Computed values

(0001)-oriented MgCu2Zn4 surface [R-3m, No. 166], film thickness 18.5 Å | DFT-PBEsol | work function φ 3.94 eV
CoAg3Cu2 [C2/m], (110) surface, 10.3 Å film | r2SCAN+rVV10 | net magnetization 0.34 Bohr magnetons per atom
(100)-oriented Ti5Pd surface [Cmmm, No. 65], film thickness 6.6 Å | DFT-HSE06 | near-Fermi-level density of states (DOS, window half-width ≈ 0.2 eV) 1.004 states/eV per atom
LaNiAu2 [Cmcm] | BLYP (remark: doubtful: it includes the strain energy of another functional's geometry) | E_f -0.65 eV atom⁻¹